DFT results

| Compound | Case | Method | Remark | Initial-state As 3d core-level binding-energy shift relative to the perfect crystal, averaged over 3 atoms 3.2 Å from the defect center [eV] | Initial-state As 3d core-level binding-energy shift relative to the perfect crystal, averaged over 3 atoms 5.2 Å from the defect center [eV] |
|---|---|---|---|---|---|
| zinc-blende gallium arsenide | tellurium on the arsenic site next to magnesium on the gallium site, defect charge of 0 | r2SCAN | such values missed their lab check; one k-point can split like atoms by about 0.3 eV | -0.53 | 0.10 |